Simulation summary

Crystal	Symmetry	System	Theory	Remark	Result
surface reaction HCOOH(ads) → COOH(ads) + H(ads) on Cp-covered Ir(111) (1.9 Cp nm⁻²)	-	surface cell area 1.61 nm²	rev-vdW-DF2	this method missed its lab check on clean surfaces' barriers; the layer has a lower arrangement that the search missed; the clean surface's cell may differ in width	transition-state destabilization relative to the clean surface, both energies referenced to the gas (positive = less stable) -0.03 eV
InGaZnO4	P2/m, monoclinic	vanadium at the Ga position, Ga and Zn ordered in rows, charge 0, spin 1, about Cs symmetry, nucleus: Ga with 5 O at 1.87 to 2.15 Å, 3.09 Å from the atom with the most spin	r²SCAN on HSE06 geometries	the isotropic part lacks core polarization; in a test radical the isotropic part was over 25% off the all-electron value	⁶⁹Ga isotropic hyperfine coupling 75.2 MHz; ⁶⁹Ga anisotropic hyperfine parameter b (A∥ = a + 2b) 1.17 MHz
amorphous silicon oxycarbide with 9% C and no H (modelled as Si42C10O64)	-	reaction Si-O + H2S → Si-SH + H-O of one molecule with one Si-O bond, at one 1.68 Å bond picked for a low transition state, with the attacked Si bonded to 3 O and 1 C, and the leaving O to 2 Si at an angle of 125° to the bond	r²SCAN+rVV10	the glass is a bond-switching model	computed Γ-point band gap of the cell before the molecule is introduced 5.45 eV; computed supercell band gap at Γ with the unreacted molecule nearby 4.23 eV; computed HOMO–LUMO gap of the transition-state cell at Γ 5.11 eV; computed Γ–Γ gap of the periodic cell in the product configuration 5.31 eV
β-Ga2O3	C2/m, monoclinic	Cl–Li complex (Cl_O–Li_Ga), charge +1, spin 1, on the Ga site with 4 O at a mean 1.84 Å and the O site with 3 Ga at a mean 1.91 Å, about Cs symmetry, nucleus: Ga with 6 O at 1.93 to 2.07 Å, 1.99 Å from the atom with the most spin, mean of 2 alike	DD-PBE0 on HSE06 geometries	the isotropic part lacks core polarization	⁶⁹Ga isotropic hyperfine coupling -28.8 MHz; ⁶⁹Ga anisotropic hyperfine parameter b (A∥ = a + 2b) -0.26 MHz
beta-Si3N4	-	K at the Si position, q = -3, K relaxed off-site to a vacancy–interstitial-like geometry, no electron–phonon scattering, defect density 1e20 cm⁻³, isotropic average	HSE06 (partly with r²SCAN force constants) + T-matrix and Boltzmann transport	the same calculation in r2SCAN missed its lab check on dopants that give free carriers; the defect's scattering is probably a little low; this method makes the pure crystal's conductivity far too high; rough, as a distortion around the defect is nearly unstable	κ_L (300 K, defect IFC perturbation only) 79.0 W m-1 K-1
α-cristobalite SiO2 (101) with silanol number α_OH = 4.9 nm⁻² (single silanols)	-	surface O atom (bonded to H and Si, and to Sn of the adsorbate; donating an H bond to O; level with the adsorbate-free surface's top heavy atom) beside intact adsorbed SnCl2, θ = 0.61 nm⁻²	r²SCAN+rVV10	-	bonded O–H distance 0.98 Å; bonded O–Si distance 1.67 Å; r(O_surf–Sn_ads) 2.31 Å; H···O distance of the donated hydrogen bond 2.15 Å
Ge(100)-(2×1), with one SH and one H on each dimer, and every SH on the same side of the row	-	etch step (*Ge)2(*GeH)Ge(SH) + H2O(g) → (*Ge)2(*GeH)Ge(OH) + H2S(g) (H2O replacing SH), at a site where one Ge atom starts bonded to S at 2.26, Ge at 2.45, Ge at 2.46, Ge at 2.50 Å, 1.28 nm² cell	RPBE//r²SCAN+rVV10	r2SCAN+rVV10 missed its lab check on barriers	activation energy from the adsorbed state 1.36 eV; E_TS − E_separated reactants 1.30 eV; reverse activation barrier relative to the adsorbed products 0.67 eV
MoC	P-6m2, hexagonal	solute Cd atoms, rich limits from the elemental reference phases or the onset of spontaneous vacancy formation, neglecting secondary compound phases	RPBE on r²SCAN geometries	the same calculation in r2SCAN missed its lab check	equilibrium activation energy Q for diffusion via Mo vacancies in the Mo-rich limit, measured from its lowest-energy site 8.27 eV; equilibrium activation energy Q for diffusion via Mo vacancies in the C-rich limit, measured from its lowest-energy site 7.91 eV
GB diffusion of B in fcc Rh, Σ9 (221)[1-10] symmetric tilt boundary	-	-	GGA-PBEsol	the same calculation in r2SCAN missed its lab check	Q ∥ [1-10] (incl. any defect formation) 0.43 eV; Q ∥ [11-4] (incl. any defect formation) 2.69 eV; activation energy difference relative to bulk diffusion, along the easiest direction -1.87 eV; E_a,gb(min) − E_a,bulk + ΔE_seg -3.14 eV
aqueous oxidation of the Si-Si bond of SiH(OSiH3)(SiH3)-SiH3 (a cluster model of silicon's native oxide) by peracetic acid with HF	-	+3 explicit H2O, [preassociated etchant] = 1 M, stepwise oxidation	ωB97M-V/C-PCM//B3LYP-D4	this method missed its lab check	ΔG‡ at 25 °C (maximum rise in G from the reactants or any prior minimum) 100.1 kJ mol⁻¹; lg(k/s⁻¹) per bond from Eyring theory at 25 °C and c(preassociated etchant) = 1 mol/L -4.7
Ga-Zn-O in the amorphous phase (Ga:Zn at. ratio 1:2)	-	O atom (bonded to 1 Ga and 3 Zn; 2.95 Å from the defect) at an O vacancy holding one H (charge +1; as H on metal; the missing O was bonded to 1 Ga and 2 Zn; nearest metals Ga at 1.7 Å, Zn at 1.9 Å, Zn at 3.3 Å, Zn at 3.3 Å and Ga at 3.3 Å)	LAK on r²SCAN geometries	such values missed their lab check; a learned potential made the glass	¹⁷O QCC (C_Q) 2.48 MHz
In-Zn-O in the amorphous phase (In:Zn at. ratio 1:2)	-	Zn atom (bonded to 4 O; to 5 O without the defect; 3.26 Å from the defect) at an O vacancy (charge +2; the missing O was bonded to 2 In and 2 Zn; nearest metals In at 2.4 Å, In at 2.4 Å, Zn at 2.5 Å, Zn at 2.5 Å and Zn at 2.8 Å)	LAK on r²SCAN geometries	such values missed their lab check; a learned potential made the glass; includes a lasting rearrangement of the glass	⁶⁷Zn quadrupole coupling C_Q (eQV_zz/h) 14.6 MHz